Crystal & Symmetry & Case & Method & Remark & Result \\
\hline
dried amorphous SiO2, with strained, exposed Si and 1.4 free OH per nm² & - & reaction O-H* + Ru(tmm)(CO)3 → O-Ru(CO)3(tmm·H)* (Ru(tmm)(CO)3 = tricarbonyl(trimethylenemethane)ruthenium) at a full inhibitor layer of aniline (bound by aniline → C6H6N* + H*; 1.4 per nm²), 1.45 nm² cell, gas at 10 Pa & transition-state theory on r2SCAN+rVV10 & not checked against measurements; a higher saddle may lie on the way; an unconfirmed saddle; one patch of a glass that a learned potential made; the product can fall back, so it assumes a further step that takes 1 s; the slab has a lower form; with estimated vibrations & log10 of the net rate per site in s⁻¹, ignoring competing reactions (150 °C) -7.8; log10 of the net rate per site in s⁻¹, ignoring competing reactions (250 °C) -8.7; log10 of the net rate per site in s⁻¹, ignoring competing reactions (350 °C) -9.5 \\
an N dangling bond (backed by two Si and one Ga) near the interface of Si3N4 on the polar faces of GaN & - & 1.1 Å into the amorphous Si3N4 from interface 1, the Ga face, (0001), of GaN against Si3N4, total charge 0, reaction: N• + H2 → N-H + H & r2SCAN & one path at one site in one model; the released atom ends up bonded, not free; the products have a lower arrangement; only H's modes are counted; not checked against measurements & zero-point correction to the forward barrier (with hydrogen) -0.014 eV; zero-point correction to the forward barrier (with deuterium) -0.010 eV; zero-point correction to the reverse barrier (with hydrogen) -0.001 eV; zero-point correction to the reverse barrier (with deuterium) -0.001 eV; zero-point correction to the reaction energy (with hydrogen) -0.013 eV; zero-point correction to the reaction energy (with deuterium) -0.010 eV \\
CO on bare TiO₂ anatase (101) & - & undissociated, 0.86 molecules/nm² & RPBE-D3//r2SCAN+rVV10 & - & adsorption energy (negative if bound) -0.34 eV \\
CH₂CCH on Ir(211) & - & - & rev-vdW-DF2 & - & shortest bond from adsorbate C to surface Ir 2.06 Å; longest C-H bond length within the adsorbate 1.10 Å; longest C-C bond length within the adsorbate 1.45 Å \\
clean tungsten (110) surface & - & reaction Hf(NMe2)4 → Hf(NMe2)3* + NMe2* (dissociative adsorption), 1.13 nm² supercell & RPBE//r2SCAN+rVV10 & not checked against measurements & adsorption energy before reaction (negative if bound) -0.20 eV; reaction energy (from the separated reactants to the product) 0.19 eV; reaction energy (from the separated reactants to the product, at the best site found) -0.40 eV \\
Si at the Cu(111)/Ta₂N(0001) coincidence interface (trigonal Ta₂N, Ta-terminated) & - & area per solute 0.72 nm², supercell with 13:9 surface cells, rotation angle 13.9°, in-plane strains in Ta₂N of -1.2% and -1.2% & PBEsol & the same calculation in r2SCAN missed its lab check; an idealized interface, with no sites tried inside the Ta2N; the conductor would break within itself first & Rice-Wang change in the work of separation per solute atom (negative if embrittling) (solute on the Ta2N fracture surface) 0.17 eV \\
gas-phase reaction SiHCl3 + H2O → SiCl3(OH) + H2 & - & - & transition-state theory on CCSD(T)//PBE0-D3(BJ) & not checked against measurements; the barrier from the reactants' complex may be much higher & log10 of the rate per molecule in s⁻¹ under 100 Pa of the co-reactant (200 °C) -14.1; log10 of the rate per molecule in s⁻¹ under 100 Pa of the co-reactant (300 °C) -11.2; log10 of the rate per molecule in s⁻¹ under 100 Pa of the co-reactant (400 °C) -9.1 \\
Ru/Cu(2 ML)/Rh(111) (single adatom, pseudomorphic film) & - & - & PBEsol & the added element's arrangement is assumed & energy change on exchange with a surface atom -1.326 eV \\
Si dangling bond backed by two C and one N near the nitrided SiO₂/4H-SiC(112̄0) interface & - & 0.6 Å into the 4H-SiC from interface 2, total charge 0, reaction: Si-H + HF → Si-F + H2 & HSE06 & one path at one site in one model; not checked against measurements & energy of the initial state relative to the neutral passivated site alone and HF in the gas 0.73 eV; energy of the transition state relative to the neutral passivated site alone and HF in the gas 2.12 eV; energy of the final state relative to the neutral passivated site alone and HF in the gas 0.12 eV; reaction energy from separated reactants to separated products -1.15 eV \\
amorphous indium gallium zinc oxide with an atomic ratio of In:Ga:Zn = 1:3:6 & - & Zn atom (bonded to 4 O; 3.34 Å from the defect) at an O vacancy holding one H (charge +1; as H on metal; the missing O was bonded to 1 In, 2 Ga and 1 Zn; nearest metals Ga at 1.8 Å, Zn at 1.9 Å, In at 2.6 Å, Ga at 2.9 Å and Ga at 3.3 Å) & r2SCAN & not checked against measurements; a learned potential made the glass; includes a lasting rearrangement of the glass; without the cell's charged background, about 0.2 eV higher per unit of positive charge; with the core hole its sign may differ & initial-state Zn 1s binding-energy shift (relative to its element's mean in the defect-free film) -0.28 eV; initial-state Zn 1s binding-energy shift (relative to the same atom without the defect) -0.08 eV \\
Mo (bcc) sigma-5 (210)[001] symmetric tilt boundary containing Ti & - & 1 solute atom per 0.89 nm² & PBEsol & only its sign in r2SCAN was checked against measurements & Rice-Wang change in the work of separation per solute atom (negative if embrittling) (solute at its most stable site on either fracture surface) -0.35 eV \\
a free-standing (110) film of 8 cation layers cut from tetragonal (P42/nmc) ZrO2 & - & indexed on a 3.6 × 3.6 × 5.2 Å cell, with 2 × (O replaced by 2 F) on each face per 26 Å² cell & LDA on r2SCAN+rVV10 geometries & not checked against measurements & energy of the crystal that it was cut from relative to the bulk monoclinic (P21/c) phase 54.7 meV per cation \\
hydrogenated amorphous silicon, with 10% H (modelled as H12Si108) & - & reaction Si-Si + H2O → Si-OH + H-Si of one molecule with one Si-Si bond, mean over 3 typical bonds & rev-vdW-DF2 on r2SCAN+rVV10 geometries & barely checked against measurements; a learned potential made the glass; some cells of the glass have a lower form; probably about 0.2 eV too low, to judge by coupled cluster on molecules; many such bonds gave no path; at some sites a higher saddle may lie on the way & transition-state energy (relative to the free gas and the empty glass) 2.07 eV \\
pristine TiN(100) & - & reaction Mo(MeCp)(CO)2(NO) → O* + C8H7MoNO2* (Mo(MeCp)(CO)2(NO) = dicarbonyl(methylcyclopentadienyl)(nitrosyl)molybdenum) at a full inhibitor layer of acetylacetone (enol) (bound by Hacac → C5H7O2* + ½ H2; 3.4 per nm²), surface cell area 1.78 nm² & r2SCAN+rVV10 & not checked against measurements; a product has no bond to the surface, and might desorb; its electronic state is in doubt & reaction energy (from the separated reactants to the adsorbed products) -1.19 eV \\
germanium (100)-(2×1) surface with one OH group and one hydrogen atom per dimer and the groups lined up on one side of the row & - & band of the antisymmetric C-H stretch of CH3 bonded to N (the 3rd highest in wavenumber of 3 such; 4 modes per cell) at the reacting site after the step O-H* + Hf(NEtMe)4 → O-Hf(NEtMe)3* + HNEtMe, 1.3 nm² surface cell & r2SCAN+rVV10 & the product may have lower forms & harmonic wavenumber of the band's lowest mode 2973 cm-1; harmonic wavenumber of the band's highest mode 2997 cm-1; harmonic wavenumber (as seen by a field normal to the surface) 2984 cm-1; harmonic wavenumber (as seen by a field parallel to the surface) 2990 cm-1 \\
α-Al2O3 & R-3c & Pd on Al's site, charge +1, no free-carrier scattering, 1e20 defects/cm³, averaged over directions & PBEsol (partly with r2SCAN force constants) + T-matrix and Boltzmann transport & the same calculation in r2SCAN missed its lab check on dopants that give free carriers; the defect's scattering is probably a little low & lattice thermal conductivity at 300 K (free paths limited by boundaries to 20 nm) 10.9 W/(m K); lattice thermal conductivity at 300 K (free paths limited by boundaries to 100 nm) 16.9 W/(m K); lattice thermal conductivity at 300 K (free paths limited by boundaries to 1000 nm) 24.3 W/(m K) \\
Al(N(CH3)3) adsorbed on Al/Co-terminated CoAl(110) & - & - & rev-vdW-DF2 & - & net Bader charge on the adsorbate 1.18 e; work function change on adsorption (one adsorbate per 0.91 nm²) -2.40 eV; highest harmonic wavenumber of the adsorbate 3036 cm-1 \\
amorphous InGaZnO₄ & - & Zn atom (bonded to 4 O; 2.11 Å from the defect) at an O vacancy (charge +2; the missing O was bonded to 1 In, 1 Ga and 2 Zn; nearest metals Ga at 2.0 Å, Zn at 2.1 Å, Zn at 2.2 Å, In at 2.4 Å and Ga at 3.5 Å) & HSE06 on r2SCAN geometries & such values missed their lab check; a learned potential made the glass & quadrupole coupling C_Q of ⁶⁷Zn 24.2 MHz \\
clean (111) surface of copper & - & reaction [C4H9O3P]H* + Hf(MeCp)2Me(OMe) → [C4H9O3P]Hf(MeCp)2(OMe)* + CH4 (Hf(MeCp)2Me(OMe) = methoxo(methyl)bis(methylcyclopentadienyl)hafnium) at a full inhibitor layer of butylphosphonic acid (bound by BuPO3H2 → PC4H10O3* + ½ H2; 5.4 per nm²), less one molecule per cell,, surface cell area 1.48 nm² & r2SCAN+rVV10 & not checked against measurements; the reference layer relaxed to a lower form & transition-state energy (relative to the separated reactants) 1.67 eV; activation barrier (from the adsorbed state) 2.28 eV; reaction energy (from the separated reactants to the adsorbed products) 0.89 eV; reaction energy (from the separated reactants to the separated products) 0.45 eV \\
clean (0001) surface of ruthenium & - & reaction HfCp(NMe2)3 → C11H22HfN3* + H* (by C-H scission; HfCp(NMe2)3 = (cyclopentadienyl)tris(dimethylamido)hafnium) at a full inhibitor layer of 1,2,4-triazole (bound by triazole → C2H3N3*; 3.8 per nm²), less one molecule per cell,, surface cell area 1.57 nm², p = 10 Pa & transition-state theory on optB88-vdW//r2SCAN+rVV10 & not checked against measurements; with estimated vibrations & log10 of the rate constant of the reaction from the adsorbed state in s⁻¹ (250 °C) 1.3 \\
surface reaction MoOBr₃_ads → MoOBr₂_ads + Br_ads on tetragonal MoSi₂(110) terminated by both Mo and Si atoms & - & - & rev-vdW-DF2 & this method puts whole depositions too far uphill & reaction energy (each species adsorbed separately) 0.11 eV \\
reaction SiI* + H* → HI* + Si* on Si-terminated ZrSi2(021) (axes c < a < b) & - & - & optB88-vdW//rev-vdW-DF2 & the same calculation in rev-vdW-DF2 missed its lab check; a lower path, on which other bonds change too, may exist; only an estimate, as no saddle converged & activation barrier from the separately adsorbed reactants 1.55 eV \\
a free-standing (011) film of 5 cation layers cut from polar orthorhombic (Pmn21) HfO2 & - & indexed on a 3.4 × 5.1 × 3.8 Å cell, with 2 H2O taken up on each face per 43 Å² cell, faces named by its polarization as cut & one-shot HSE06 on r2SCAN+rVV10 orbitals and geometries & the same calculation in r2SCAN+rVV10 missed its lab check; the film left that phase as it relaxed, and what it became depends on the search; rough, as the bare film leaves this phase & energy change from the bare film (per H2O taken up, negative if favorable) -1.238 eV \\
orthorhombic TiSi₂ (titanium disilicide) & Fddd & Al-on-Ti substitution (AlTi) & r2SCAN & not checked against measurements & solution energy (against bulk Al and bulk Ti) 3.17 eV \\
amorphous In-Ga-Zn oxide (In:Ga:Zn = 2:1:1) & - & In atom (neighbours O at 2.08, 2.12, 2.14, 2.18, 2.38 and 2.49 Å; nearest metal Ga at 3.06 Å; 2.59 Å from the defect) at interstitial H (charge +1; as a hydroxyl; nearest metals Zn at 2.6 Å, In at 2.6 Å, In at 2.6 Å, Zn at 3.0 Å and Ga at 3.0 Å) & HSE06 ΔSCF on r2SCAN geometries & not checked against measurements; a learned potential made the glass; without the cell's charged background, about 0.2 eV higher per unit of positive charge & core-level In 3d binding-energy shift (relative to its element's mean in the defect-free film) -0.02 eV \\
Si3N4 & - & recoiling Si atom, β-Si3N4 structure, bonded to 4 N, 182-atom cell at 0 K, kicked along [-0.9 -0.1 1 -0.09], 56° from pointing at a bonded neighbour, on a line that passes 1.3 Å from the N atom 3.0 Å ahead, one trajectory after a recoil of 81 eV & r2SCAN molecular dynamics & - & potential energy over the perfect crystal's (at 37.07 fs) 51.18 eV; potential energy over the perfect crystal's (at 55.72 fs) 54.42 eV \\
the gas-phase ion-pair formation e⁻ + SiH3(SMe) → SiH3⁺ + SMe⁻ + e⁻ & - & - & PBE0-D3(BJ)//ωB97X-D3(BJ) & not checked against measurements & thermochemical threshold energy at 0 K 10.00 eV \\
TiO₂:Lu,Ta (rutile, 1 Lu_Ti + 1 Ta_Ti in 8 f.u.) & - & Cm symmetry, lowest in energy of the configurations tested, zero-stress cell, axes as in ideal rutile (a ≤ b), single domain at constant strain and 0 K & PBEsol & the same calculation in r2SCAN+rVV10 missed its lab check; a very soft mode makes the permittivity uncertain along one axis; functionals disagree over twofold along one direction; the cell is polar, so this may be a frozen ferroelectric's response; its symmetry isn't settled; undoped rutile TiO2 comes out much too soft & mean static permittivity 780; static permittivity along a 1110; static permittivity along b 1110; static permittivity along c 119 \\
4H-carborundum & - & H–C defect pair (Hᵢ–Cᵢ), 4H polytype, charge 0, Cs symmetry, atom: the defect's C, with 1 H, 1 C and 2 Si as neighbours & r2SCAN & - & on-site force constant (stiffest axis, with all other atoms held) 50.3 eV/Å²; on-site force constant (middle axis, with all other atoms held) 37.1 eV/Å²; on-site force constant (softest axis, with all other atoms held) 35.6 eV/Å² \\
amorphous indium gallium zinc oxide with an atomic ratio of In:Ga:Zn = 1:4:1 & - & Ga atom (neighbours O at 1.85, 1.89 and 1.89 Å; nearest metal Ga at 2.96 Å; 1.71 Å from the defect) with the most spin in its sphere at an O vacancy (charge +1; the missing O was bonded to 1 In and 2 Ga; nearest metals Ga at 1.7 Å, In at 2.2 Å, Ga at 2.7 Å, In at 3.4 Å and Ga at 3.4 Å) & LAK on r2SCAN geometries & not checked against measurements; a learned potential made the glass; the isotropic part lacks core polarization; this form is never the stable one in HSE06 & isotropic ⁶⁹Ga hyperfine coupling 2468 MHz; principal ⁶⁹Ga hyperfine value (smallest in size) 2404 MHz; principal ⁶⁹Ga hyperfine value (middle in size) 2408 MHz; principal ⁶⁹Ga hyperfine value (largest in size) 2594 MHz \\
IrH(PF₃)₄(g) + AlH(CH₃)₂(g) → IrAl(s) + 4 PF₃(g) + 2 CH₄(g) & - & - & CCSD(T) with measured sublimation enthalpies and rev-vdW-DF2's formation energy of the solid & - & reaction enthalpy at 298 K -0.88 eV \\
aqueous conversion of [CuF2(H2O)4] (octahedral, doublet) to [CuF2(H2O)3] (square pyramidal, doublet) & - & water in the balanced reaction taken as liquid & LC-ωPBE-D3(BJ)/SMD//B3LYP-D4 with no outer waters & not checked against measurements & standard Gibbs energy change at 25 °C -11.9 kJ/mol \\